Calculated properties

Compound  Space group  System  Method  Remark  Result
neutral P atom interacting with a neutral Ru atom in vacuum  -  lowest potential curve found, separated-atom asymptote set to zero  scalar-relativistic PBE0  not checked against measurements  interatomic potential at 0.2 Å 11788.6 eV; interatomic potential at 0.25 Å 7220.3 eV; interatomic potential at 0.3 Å 4748.3 eV; interatomic potential at 0.35 Å 3307.8 eV; interatomic potential at 0.4 Å 2346.6 eV; interatomic potential at 0.45 Å 1673.4 eV
orthorhombic Hf1 Si2  Cmcm  hop of a host Si atom into an adjacent Si vacancy, Si(4c) → Si(4c) jump between equivalent sites, d = 2.39 Å, fractional displacement (0, -0.11, -0.5), site with nearest neighbor Si at 2.39 Å  LAK + a wind-force scattering model  the same calculation in r2SCAN missed its lab check; the calculated sign isn't robust; its sign is often wrong in transition metals  electron-wind parameter K = ρZ_wind for I ∥ jump vector, counted negative when the wind drives the atom along the electron flow -19 μΩ cm
surface decomposition of CH2* to CH* + H* on the Si termination of TiSi2(111) in the C54 phase  -  -  harmonic transition-state theory on optB88-vdW//rev-vdW-DF2  the same calculation in rev-vdW-DF2 missed its lab check on barriers  log10 of the forward rate constant in s⁻¹ at 200 °C 7.0; log10 of the forward rate constant in s⁻¹ at 300 °C 8.1; log10 of the forward rate constant in s⁻¹ at 400 °C 8.9; lg(k_rev/s⁻¹) at 300 °C, site-normalised, unit coverages 7.0
bare Ge(100), with buckled dimers (p(2×2))  -  reaction HfCl4 → HfCl3* + Cl* (dissociative adsorption), 1.28 nm² cell  transition-state theory on r2SCAN+rVV10  this method missed its lab check on barriers  log10[k(100 °C)/s⁻¹], starting from the adsorbed state 10.3; log10[k(200 °C)/s⁻¹], starting from the adsorbed state 10.8; log10[k(300 °C)/s⁻¹], starting from the adsorbed state 11.1; log10[k(400 °C)/s⁻¹], starting from the adsorbed state 11.4
clean Mo(110) surface after uptake of 7.2 H atoms/nm²  -  removal of one surface atom as Mo(g), lateral cell area of 0.84 nm²  r2SCAN+rVV10  not checked against measurements; an upper bound  E_removal (easiest site found, any ligands from the surface) 7.66 eV
amorphous SiO2 with 4.1 OH per nm²  -  MoO2Cl2 adsorbed on a full inhibitor layer of CF3COOH (bound by CF3COOH + OH* → C2O2F3* + H2O; 3.4 per nm²), 1.45 nm² cell, gas at 10 Pa  transition-state theory on rev-vdW-DF2//r2SCAN+rVV10  not checked against measurements; one patch of a glass that a learned potential made; the slab has a lower form; with estimated vibrations  common logarithm of the fraction of sites occupied by the intact molecule at equilibrium at 400 °C, disregarding reactions -10.8
the reaction SiF2CH3* → CH3* + SiF2* on Si-terminated TaSi2(10-12)  -  -  optB88-vdW//rev-vdW-DF2  the same calculation in rev-vdW-DF2 missed its lab check  activation energy (E_a) relative to the adsorbed reactant state 0.78 eV
gaseous IrCp(CO)(PF3)  -  name: carbonyl(cyclopentadienyl)(trifluorophosphine)iridium  ωB97X-D3(BJ)  -  center-to-ligand d_min(Ir–C) 1.857 angstrom; longest Ir–C distance from the central atom to a ligand 2.290 angstrom; R_Ir–P 2.130 angstrom; θ(C-Ir-Cp) 136 deg; C–Ir–P angle 89 deg; Cg–Ir–P angle (Cg = Cp ring centroid) 135 deg
hexagonal Ti  P6_3/mmc  F–vacancy complex, fluorine uptake from gaseous F2 at a site bordered by 5 Ti, counting the cost of creating the vacancy  DFT-r2SCAN  not checked against measurements  solution energy E_sol excluding zero-point energy -2.28 eV; heat of solution with zero-point correction -2.25 eV
ZB Al0.75Sc0.25N:Zn (Zn on 18.8% of cation sites, compensating V_N on 6.25% of N sites)  -  stress-free, Al27Sc12Zn9N45 SQS supercell, one configuration  DFT-PBEsol  the same calculation in HSE06 missed its lab check  calculated band gap (counting any defect levels) 0.95 eV
reaction CO* → C* + O* on Rh(111) precovered with 4.0 CHC per nm²  -  simulation cell of 1.01 nm² in the surface plane  harmonic transition-state theory on r2SCAN+rVV10//rev-vdW-DF2  the same calculation in rev-vdW-DF2 missed its lab check on clean surfaces' barriers; the surface itself rearranges; the barrier may be too high, as the path starts above the reactants' lowest state; the layer rearranges into a higher form than its reference, and a lower one may exist; the slab's lower magnetic state isn't used  log10 of the forward rate constant in s⁻¹ at 200 °C -26.3; log10 of the forward rate constant in s⁻¹ at 300 °C -19.6; log10 of the forward rate constant in s⁻¹ at 400 °C -14.8
4H-SiC  -  (C_i–O_i) defect complex, 4H polytype, charge +1, spin 1/2, about Cs symmetry, nucleus: C with 4 Si at 1.79 to 1.91 Å, 2.85 Å from the atom with the most spin, mean of 2 alike  DD-PBE0 on HSE06 geometries  -  isotropic HFCC for ¹³C 24.2 MHz; axial component b of the carbon-13 hyperfine tensor (A∥ = a + 2b) 3.15 MHz; spin density integrated over the atom's Voronoi cell 0.030 electrons
V_O defect in amorphous In-Zn oxide, In/Zn = 1/5  -  -  DFT-HSE06  a learned potential made the glass; not checked against measurements  standard deviation across sites of the minimum activation energy for a single vacancy jump, in the +2 charge state 0.36 eV
CH3NH adsorbed on Si-terminated tetragonal WSi2(112)  -  -  r2SCAN+rVV10//rev-vdW-DF2  the same calculation in rev-vdW-DF2 missed its lab check  formation energy referenced to gas-phase CH4, NH3 and H2 -0.20 eV
h-BN  P6_3/mmc  Fe_B center  r2SCAN+rVV10 with HSE06 band edges  this method missed its lab check on levels  ZPL (h⁺ capture at q = -1) 3.80 eV; lattice relaxation energy for hole capture by the -1 charge state 0.46 eV; mean phonon energy E_ph for capture of a hole by the -1 charge state 115 meV; classical hole capture barrier (q = -1) 6.07 eV; emission FWHM at 300 K for hole capture in charge state -1 0.55 eV
gas-phase dissociation SbH2(iPr) → SbH(iPr) + H  -  -  CCSD(T)//ωB97X-D3(BJ)  not checked against measurements  bond dissociation energy (BDE) at 0 K 2.79 eV
an extra W atom in amorphous TaB2  -  relaxed from the largest voids, mean over sites  DFT-r2SCAN  a learned potential made the glass  atoms-in-molecules (AIM) charge on W in its relaxed site 0.66 e; V_B(W), relaxed site 13.3 Å³; W magmom, relaxed site 0.0 μ_B; separation of the tungsten atom from its closest neighbor in the relaxed state 2.17 angstrom
L1₁-ordered PtCu  -  structure optimized with r2SCAN  DFT-HSE06  -  (ρ₀λ)_a, constant mean free path 6.85 ×10⁻¹⁶ Ω m²; ρλ along the c axis at constant λ 15.7 ×10⁻¹⁶ Ω m²; ρ×λ figure of merit (constant mean free path, from the isotropic average of the conductivity tensor) 8.43 ×10⁻¹⁶ Ω m²
the gas-phase reaction CH3CH(CH3)NHCCH → CH3CHNHCCH + CH3  -  -  r2SCAN-D4//PBE0-D3(BJ)  not checked against measurements  reaction enthalpy Δ_rH at T = 298 K 311.5 kJ/mol
a-Ta36Si24N40  -  generated by melt quenching  DFT-PBEsol  a learned potential made the glass  typical Si–Si NN distance 2.42 angstrom; typical Si→Ta NN distance 2.61 angstrom; typical Si→N NN distance 2.82 angstrom; typical Ta–Ta NN distance 2.92 angstrom; typical Ta→N NN distance 2.03 angstrom; typical N–N NN distance 2.64 angstrom
a-InGaZnO4 cooled at a rate of 3 × 10¹² K/s  -  In atom (with a share of the trapped electrons; neighbours O at 2.13, 2.21, 2.24, 2.27 and 2.47 Å; nearest metal In at 2.84 Å; 5.51 Å from the defect) at an O vacancy holding one H (charge -1; as H on metal; the missing O was bonded to 1 In, 1 Ga and 2 Zn; nearest metals Zn at 1.6 Å, Zn at 1.9 Å, Ga at 2.2 Å, In at 2.6 Å and Ga at 3.0 Å)  LAK ΔSCF on r2SCAN geometries  not checked against measurements; a learned potential made the glass; metals trap two of the electrons, and in HSE06 such forms are almost never as stable as charge +1; without the cell's charged background, about 0.2 eV higher per unit of positive charge  In 3d core-level shift (CLS) from the mean In binding energy in the pristine film -0.59 eV
Cl-terminated Si(100)-(2×1) (one Cl per dimer atom)  -  etch step (*O)(*Si)(*SiCl)SiCl + HCl(g) → (*O)(*SiCl)SiCl2 + *SiH (HCl breaking the Si-Si back bond; O inserted in one of its back bonds), periodic slab with a lateral area of 1.18 nm²  transition-state theory on HSE06-D3(BJ)//r2SCAN+rVV10 with a ωB97M-V cluster correction  r2SCAN+rVV10 missed its lab check on barriers; a lower path may exist  log₁₀[r(1 Torr, 25 °C)/s⁻¹] for reaction from the gas phase (r per free site) -30.8; log₁₀[r(1 Torr, 250 °C)/s⁻¹] for reaction from the gas phase (r per free site) -16.2; log₁₀[r(1 Torr, 600 °C)/s⁻¹] for reaction from the gas phase (r per free site) -8.3; log base 10 of the per-second reaction rate constant of the adsorbed species at 25 °C -24.6
neutral K atom interacting with a neutral Mo atom in vacuum  -  lowest potential curve found, separated-atom asymptote set to zero  scalar-relativistic CCSD(T)  not checked against measurements  interatomic potential at 1.4 Å 26.16 eV; interatomic potential at 1.5 Å 17.87 eV; interatomic potential at 1.6 Å 12.28 eV; interatomic potential at 1.8 Å 6.119 eV; interatomic potential at 2 Å 3.080 eV
TiN(111) with a full monolayer of O at the next-layer N lattice sites and 1/3 ML H bonded to O  -  (ethylcyclopentadienyl)(pyrrolyl)ruthenium adsorbed, lateral cell area: 0.93 nm²  optB88-vdW//r2SCAN+rVV10  not checked against measurements  adsorption energy for molecular (undissociated) adsorption, negative if favorable -1.47 eV
the gas-phase reaction Ge(allyl)2 → Ge(allyl) + allyl  -  -  PBE0-D3(BJ)  not checked against measurements  DH_298 (bond dissociation enthalpy) 191.8 kJ/mol; ΔrS(298 K, 1 bar) 175 J/(mol K)
Al(CH3CH(CH2)CH3)3Br on Al/Sc-terminated Al3Sc(111)  -  -  optB88-vdW//rev-vdW-DF2  the same calculation in rev-vdW-DF2 missed its lab check  formation energy taking Al(s), HBr(g), CH4(g) and H2(g) as the reference states 4.25 eV
HfO2  P21/c  cleavage on the (010) plane, baddeleyite structure, axes a < b < c, β = 100°, cut between atomic planes 0.08 Å apart, with O outermost on both sides  DFT-r2SCAN  -  traction at a rigid opening displacement of 1.05 Å 34.0 GPa; traction at a rigid opening displacement of 1.4 Å 21.8 GPa; traction at a rigid opening displacement of 1.9 Å 10.4 GPa; traction at a rigid opening displacement of 2.6 Å 3.68 GPa; traction at a rigid opening displacement of 3.6 Å 0.88 GPa
an extra Ru atom in amorphous Y2Si2O7  -  charge +3, Fermi level at mid-gap, mean over cells' lowest sites  DFT-r2SCAN  not checked against measurements; a learned potential made the glass  incorporation energy with respect to bulk Ru 4.26 eV; solution energy (atomic Ru reference) -2.01 eV
polar orthorhombic Hf0.5Zr0.5O2 with Ti substituting for 6.25% of the cations  -  ε_biax = -2%, (001) film, one Hf15Zr15Ti2O64 SQS, monodomain, axes: 1 long, 3 along P (P = 0 in fluorite)  DFT-PBEsol  not checked against measurements  C44 87 GPa; C55 97 GPa; C66 144 GPa
MoBr4 on tetragonal MoSi2(112) with Si termination  -  -  rev-vdW-DF2  -  change in zero-point energy upon adsorption 0.01 eV; q_Bader(ads) -1.05 e; change in work function due to adsorption of one adsorbate per 1.24 nm² 0.33 eV; wavenumber of the stiffest harmonic adsorbate mode 236 cm^-1
perovskite BaZrO3  -  (001) film at -1% biaxial strain, space group I4/mcm, pseudocubic axes a ≤ b, single domain at 0 K and fixed strain  DFT (LDA)  not checked against measurements  average static dielectric constant 43.1; static relative permittivity along the film normal 49.0; static k-value in the a direction 40.1; total (electronic + ionic) dielectric constant along b 40.1; zero-frequency relative permittivity for E ∥ c 49.0
gas-phase reaction Sn(OtBu)2 → Sn(OtBu) + OtBu  -  -  PBE0-D3(BJ)  not checked against measurements  DH_298 (bond dissociation enthalpy) 330.1 kJ/mol; ΔrS(298 K, 1 bar) 187 J/(mol K)